Task: estimate the revPBE result for rock-salt ZrN [No. 225].
Answer: E_f -1.59 eV/atom
When ZrN (Fm-3m) is measured, the formation enthalpy is -365.3 kJ/mol, or -1.893 eV/atom (fcc metal lattice, 298 K).

Task: estimate the r2SCAN result for B2NP [No. 164] (remark: doubtful: it includes the strain energy of another functional's geometry).
Answer: E_f -0.25 eV/atom

Q: What does PBEsol give for ordered TiSi0.875Ge0.125 [No. 69]?
A: The E_f is -0.61 eV/atom.

Q: What does LDA give for TiSi2GeO8 [No. 2] (remark: doubtful: it includes the strain energy of another functional's geometry)?
A: The E_f is -2.84 eV/atom.

Q: What does PBE give for Sn2ZnSeTe2 [P3m1]?
A: The E_f is -0.29 eV/atom.

Task: estimate the MACE-MPA-0 (machine-learned potential) result for SnNbGe2 [P-4m2].
Answer: E_f 0.47 eV/atom

Q: What does revTPSS give for BiAlO3 [R3m]?
A: The E_f is -2.20 eV/atom.

Q: What does RPBE give for MnPd [No. 166] (remark: not the ground state)?
A: The E_f is -0.12 eV/atom.

Q: What does PBE give for KOsCa2O6 [No. 225]?
A: The E_f is -1.57 eV/atom.

Q: What does PBE+D3(BJ) give for Mo4S3Se5 [P3m1] (P3m1 order with 15% unlike pairs)?
A: The E_f is -0.79 eV/atom.

Task: estimate the r2SCAN+rVV10 result for TaMnSi [P-62m] (remark: doubtful: it includes the strain energy of another functional's geometry).
Answer: E_f -0.49 eV/atom

Task: estimate the r2SCAN result for VMoO5 [I4mm].
Answer: E_f -2.17 eV/atom